Computed values

| Formula | Case | Functional | Remark | Result |
|---|---|---|---|---|
| amorphous InGaZnO4 of low density (5.53 g/cm³) | Ga atom (neighbours O at 1.84, 1.87 and 1.87 Å; H at 1.56 Å; nearest metal Zn at 3.14 Å; 1.56 Å from the defect) at an O vacancy holding one H (charge -1; as H on metal; the missing O was bonded to 1 In and 2 Ga; nearest metals Ga at 1.6 Å, In at 2.3 Å, Ga at 2.6 Å, Zn at 3.5 Å and Ga at 3.5 Å) | r2SCAN | such values missed their lab check; a learned potential made the glass; metals trap two of the electrons, and in HSE06 such forms are almost never as stable as charge +1; includes a lasting rearrangement of the glass | ⁷¹Ga C_Q -20.5 MHz; asymmetry parameter of the nuclear quadrupole interaction 0.64 |
| a-In–Ga–Zn–O with cation ratio In:Ga:Zn = 1:3:2 | Ga atom (bonded to 4 O; 3.95 Å from the defect) at interstitial H (charge +1; as a hydroxyl; nearest metals Ga at 2.4 Å, Zn at 2.5 Å, Ga at 2.9 Å, In at 3.0 Å and In at 3.0 Å) | r2SCAN | such values missed their lab check; a learned potential made the glass | ⁷¹Ga C_Q 18.0 MHz; asymmetry parameter of the nuclear quadrupole interaction 0.74 |
| amorphous Ga2O3 | Ga atom (bonded to 5 O; 3.77 Å from the defect) at interstitial H (charge -1; as a hydroxyl; nearest metals Ga at 2.0 Å, Ga at 2.5 Å, Ga at 2.5 Å, Ga at 3.1 Å and Ga at 3.7 Å) | r2SCAN | such values missed their lab check; a learned potential made the glass; metals trap two of the electrons, and in HSE06 such forms are almost never as stable as charge +1; the sign means little, as η is near 1 | ⁷¹Ga C_Q -17.8 MHz; asymmetry parameter of the nuclear quadrupole interaction 0.92 |
| amorphous In-Ga-Zn oxide (In:Ga:Zn = 2:1:1) | Ga atom (bonded to 5 O at 1.88 to 2.12 Å), defect-free, quenched sample 1 | r2SCAN | such values missed their lab check; a learned potential made the glass | ⁷¹Ga C_Q -26.6 MHz; asymmetry parameter of the nuclear quadrupole interaction 0.30 |
| a-In–Ga–Zn–O with cation ratio In:Ga:Zn = 1:2:1 | Ga atom (bonded to 4 O; 3.27 Å from the defect) at interstitial H (charge -1; as H on metal; nearest metals Zn at 1.6 Å, In at 1.9 Å, Ga at 2.8 Å, In at 2.9 Å and In at 2.9 Å) | HSE06 on r2SCAN geometries | such values missed their lab check; a learned potential made the glass; usually not the lowest form at this charge; the sign means little, as η is near 1 | ⁷¹Ga C_Q -15.2 MHz |
| amorphous In-Ga-Zn oxide (In:Ga:Zn = 1:3:6) | Ga atom (bonded to 4 O at 1.80 to 1.92 Å), defect-free, quenched sample 3 | HSE06 on r2SCAN geometries | such values missed their lab check; a learned potential made the glass | ⁷¹Ga C_Q -19.7 MHz |
| amorphous In-Ga oxide (In:Ga = 1:5) | Ga atom (bonded to 4 O; to 5 O without the defect; 2.22 Å from the defect) at an O vacancy holding two H (charge +2; as one H on metal and a hydroxyl; the missing O was bonded to 3 Ga; nearest metals Ga at 2.0 Å, Ga at 2.2 Å, Ga at 2.6 Å, Ga at 3.2 Å and Ga at 3.4 Å) | HSE06 on r2SCAN geometries | such values missed their lab check; a learned potential made the glass | ⁷¹Ga C_Q -23.7 MHz |
| a-In–Ga–Zn–O with cation ratio In:Ga:Zn = 1:4:1 | Ga atom (bonded to 5 O at 1.85 to 2.12 Å), pristine structure from quench run 2 | HSE06 on r2SCAN geometries | such values missed their lab check; a learned potential made the glass | ⁷¹Ga C_Q 11.2 MHz |
| a-In–Ga–Zn–O with cation ratio In:Ga:Zn = 4:2:3 | Ga atom (bonded to 4 O at 1.83 to 1.88 Å), pristine structure from quench run 2 | LAK on r2SCAN geometries | such values missed their lab check; a learned potential made the glass | ⁷¹Ga C_Q 6.4 MHz |
| a-In–Ga–Zn–O with cation ratio In:Ga:Zn = 2:2:1 | Ga atom (bonded to 5 O; 2.88 Å from the defect) at interstitial H (charge -1; as a hydroxyl; nearest metals Ga at 2.3 Å, In at 2.7 Å, Ga at 2.9 Å, In at 2.9 Å and Ga at 2.9 Å) | HSE06 on r2SCAN geometries | such values missed their lab check; a learned potential made the glass; metals trap two of the electrons, and in HSE06 such forms are almost never as stable as charge +1 | ⁷¹Ga C_Q -20.5 MHz |
| amorphous gallium-zinc oxide (5:1 Ga:Zn) | Ga atom (bonded to 4 O; 2.36 Å from the defect) at interstitial H (charge +1; as a hydroxyl; nearest metals Ga at 2.4 Å, Ga at 2.6 Å, Ga at 2.6 Å, Ga at 2.8 Å and Ga at 3.4 Å) | HSE06 on r2SCAN geometries | such values missed their lab check; a learned potential made the glass; includes a lasting rearrangement of the glass | ⁷¹Ga C_Q -19.0 MHz |
| amorphous In-Ga oxide (In:Ga = 1:1) | Ga atom (bonded to 4 O; 3.11 Å from the defect) at an O vacancy holding one H (charge +1; as H on metal; the missing O was bonded to 2 In and 1 Ga; nearest metals Ga at 1.7 Å, In at 2.1 Å, In at 2.8 Å, Ga at 3.1 Å and Ga at 3.2 Å) | LAK on r2SCAN geometries | such values missed their lab check; a learned potential made the glass | ⁷¹Ga C_Q 12.3 MHz |
| amorphous indium-gallium oxide (1:2 In:Ga) | Ga atom (neighbours O at 1.77, 1.78 and 1.82 Å; nearest metal Ga at 3.20 Å; 2.11 Å from the defect) at an O vacancy (charge +2; the missing O was bonded to 2 In and 1 Ga; nearest metals Ga at 2.1 Å, In at 2.4 Å, In at 2.7 Å, Ga at 3.0 Å and Ga at 3.4 Å) | LAK on r2SCAN geometries | such values missed their lab check; a learned potential made the glass | ⁷¹Ga C_Q 61.0 MHz; asymmetry parameter of the nuclear quadrupole interaction 0.09 |